A Zn atom (neighbours O at 1.90, 1.97, 1.97 and 2.02 Å; nearest metal Ga at 2.97 Å) in amorphous InGaZnO4 (a-InGaZnO4) (no defects, quench #6) was studied in HSE06 ΔSCF on r²SCAN geometries (remark: not checked against measurements; a learned potential made the glass), where its E_B(Zn 2p) − ⟨E_B(Zn 2p, defect-free film)⟩ equals -0.53 eV.